1. Ru(0001) with 1 ML of H in fcc sites, C atom (in C4H10AlO; bonded to 3 H and Al) of reacted AlMe2(OiPr) (split into C4H10AlO (on Ru) and CH4 (with H from the slab, with no bond to the surface)), areal coverage of 0.99 per square nanometer: r2SCAN on r2SCAN+rVV10 geometries (remark: other products may be lower) ground-state QTAIM charge of C -0.76 e, final-state Bader charge of C, including the core-hole charge -1.36 e, gain in QTAIM electron population of the adsorbate due to the core hole (exaggerates the charge transfer) 0.45
2. OH-terminated α-cristobalite SiO₂(101) bearing 4.9 single Si–OH groups per square nanometer, C atom (in a molecule with no bond to the surface; bonded to H and 2 C; one of 5 alike) of intact adsorbed PhSH, areal coverage of 0.61 per square nanometer: r2SCAN on r2SCAN+rVV10 geometries ground-state QTAIM charge of C -0.01 e, final-state Bader charge of C, including the core-hole charge -1.22 e, gain in QTAIM electron population of the adsorbate due to the core hole (exaggerates the charge transfer) 0.07, range of initial-state C 1s core-level shifts among like atoms (max − min) 0.30 eV
3. bare Si(100), with buckled dimers (p(2×2)), C atom (bonded to O and Co; one of 2 alike) of intact adsorbed CoCp(CO)2, coverage 0.85 per nm²: r2SCAN on r2SCAN+rVV10 geometries (remark: partly dissociated, with a bond stretched by over 18%) ground-state QTAIM charge of C 1.00 e
4. amorphous Si₃N₄ slab terminated by NH₂ (4.3 nm⁻²) and NH (4.3 nm⁻²), C atom (in C6H10; bonded to 2 C, and to Si of the surface) of reacted 3-hexyne (inserted into a surface Si-N bond), areal coverage of 0.86 per square nanometer: r2SCAN on r2SCAN+rVV10 geometries (remark: one small patch, and a learned potential made the glass; the surface is metastable, as it has a lower form; other products may be lower) ground-state QTAIM charge of C -0.59 e, final-state Bader charge of C, including the core-hole charge -1.51 e, gain in QTAIM electron population of the adsorbate due to the core hole (exaggerates the charge transfer) 0.42
5. Ir(111) surface with a 1/4 ML (2×2) oxygen overlayer in fcc hollow sites, C atom (bonded to H and 2 C, and to Ir of the surface) of intact adsorbed MgCp2, areal coverage of 0.98 per square nanometer: r2SCAN on r2SCAN+rVV10 geometries (remark: partly dissociated, with a bond stretched by over 18%) ground-state QTAIM charge of C -0.14 e, final-state Bader charge of C, including the core-hole charge -1.12 e, gain in QTAIM electron population of the adsorbate due to the core hole (exaggerates the charge transfer) 0.71
6. diamond-cubic Ge [Fd-3m], C on Ge's site next to P on Ge's site, at the measured lattice, charge -1, atom: C with 3 Ge at 1.94 to 1.95 Å, part of the defect: r²SCAN C Bader charge q (ground state) -1.23 e
7. hydroxylated monoclinic ZrO₂ (1̄11) facet with 4.5 μ-OH groups per nm², C atom (in C4H13N2OZr; bonded to 3 H and N; one of 4 alike) of the adsorbed product of the step O-Zr(NMe2)3* + H2O → O-Zr(NMe2)2(OH)* + HNMe2 (earlier: Zr(NMe2)4 binds at O-H and loses NMe2 as HNMe2), areal coverage of 0.75 per square nanometer: r2SCAN on r2SCAN+rVV10 geometries (remark: the product may have lower forms) ground-state QTAIM charge of C 0.33 e, final-state Bader charge of C, including the core-hole charge -0.78 e, gain in QTAIM electron population of the adsorbate due to the core hole (exaggerates the charge transfer) 0.15, range of initial-state C 1s core-level shifts among like atoms (max − min) 0.13 eV
8. hydroxylated monoclinic HfO2(-111), with 2.3 terminal OH and 2.3 bridging OH per nm², C atom (in C3H9Si; bonded to 3 H and Si; one of 3 alike) of reacted SiMe3Cl (split into C3H9Si (on O) and Cl (on Hf)), coverage 0.76 per nm²: r2SCAN on r2SCAN+rVV10 geometries (remark: other products may be lower) ground-state QTAIM charge of C -0.73 e, final-state Bader charge of C, including the core-hole charge -1.40 e, gain in QTAIM electron population of the adsorbate due to the core hole (exaggerates the charge transfer) 0.10, range of initial-state C 1s core-level shifts among like atoms (max − min) 0.15 eV
9. clean W(110), C atom (in C2H6Si; bonded to 3 H and Si, and to W of the surface) of the adsorbed product of the step SiMe3* → SiMe2* + Me* (earlier: SiMe3(NMe2) dissociates at its bond to NMe2), areal coverage of 0.88 per square nanometer: r2SCAN on r2SCAN+rVV10 geometries (remark: the product may have lower forms) ground-state QTAIM charge of C -0.76 e, final-state Bader charge of C, including the core-hole charge -1.40 e, gain in QTAIM electron population of the adsorbate due to the core hole (exaggerates the charge transfer) 0.71
10. clean α-Al₂O₃(0001), C atom (bonded to H, 2 C and N; one of 2 alike) of intact adsorbed SiH3(NiPr2), areal coverage of 0.73 per square nanometer: r2SCAN on r2SCAN+rVV10 geometries (remark: at best metastable, as a reacted form is lower) ground-state QTAIM charge of C 0.26 e, final-state Bader charge of C, including the core-hole charge -0.77 e, gain in QTAIM electron population of the adsorbate due to the core hole (exaggerates the charge transfer) 0.09, range of initial-state C 1s core-level shifts among like atoms (max − min) 0.08 eV
11. bare a-InGaZnO₄, C atom (bonded to 3 H and N; one of 6 alike) of intact adsorbed ZrCp(NMe2)3, areal coverage of 0.86 per square nanometer: r2SCAN on r2SCAN+rVV10 geometries (remark: one small patch, and a learned potential made the glass; at best metastable, as a reacted form is lower) ground-state QTAIM charge of C 0.31 e, final-state Bader charge of C, including the core-hole charge -0.78 e, gain in QTAIM electron population of the adsorbate due to the core hole (exaggerates the charge transfer) 0.15, range of initial-state C 1s core-level shifts among like atoms (max − min) 0.70 eV
12. clean Mo(110), C atom (in CH3O; bonded to 3 H and O) of reacted Si(nPr)(OMe)3 (split into C5H13O2Si (on Mo) and CH3O (on Mo)), areal coverage of 0.65 per square nanometer: r2SCAN on r2SCAN+rVV10 geometries (remark: other products may be lower) ground-state QTAIM charge of C 0.38 e, final-state Bader charge of C, including the core-hole charge -0.67 e, gain in QTAIM electron population of the adsorbate due to the core hole (exaggerates the charge transfer) 0.53
13. pristine AlN (101̄0) facet, C atom (in C2H6Al; bonded to 3 H and Al) of reacted AlMe3 (split into C2H6Al (on Al and N) and CH3 (on Al)), areal coverage of 1.08 per square nanometer: r2SCAN on r2SCAN+rVV10 geometries (remark: other products may be lower) ground-state QTAIM charge of C -0.70 e, final-state Bader charge of C, including the core-hole charge -1.37 e, gain in QTAIM electron population of the adsorbate due to the core hole (exaggerates the charge transfer) 0.14
14. bixbyite-phase Y₂O₃(111) after hydroxylation, with 3.1 OH/nm² in bridging positions, C atom (in C3H9Si; bonded to 3 H and Si; one of 3 alike) of the adsorbed product of the step O-H* + SiMe3(NMe2) → O-SiMe3* + HNMe2, areal coverage of 0.52 per square nanometer: r2SCAN on r2SCAN+rVV10 geometries (remark: the product may have lower forms) ground-state QTAIM charge of C -0.70 e, final-state Bader charge of C, including the core-hole charge -1.39 e, gain in QTAIM electron population of the adsorbate due to the core hole (exaggerates the charge transfer) 0.10, range of initial-state C 1s core-level shifts among like atoms (max − min) 0.44 eV
15. 4H-SiC, B(C)–As(Si) complex, 4H polytype, charge 0, on the C site with 4 Si at 1.89 Å and the Si site with 4 C at 1.89 to 1.90 Å, atom: C with 3 Si at 1.88 to 1.90 Å and 1 As at 1.94 Å, 1.9 Å from the defect: r²SCAN C Bader charge q (ground state) -2.28 e, shift in the QTAIM atomic charge of C from its value in the defect-free crystal 0.45 e